DFT results

trigonal BeO8Re2 in P-3m1; hybrid DFT (HSE06); computed bandgap energy: 5.17 eV
cubic S2Zn in Pa-3; DFT (r2SCAN); total magnetic moment per atom: 0.00 Bohr magnetons per atom
tetragonal Cl3RbSr in I4/mcm; r2SCAN+rVV10; formation energy per atom: -2.64 eV/atom
monoclinic Ni3P6Sn in C2/c; DFT (r2SCAN); total magnetic moment per atom: 0.00 Bohr magnetons per atom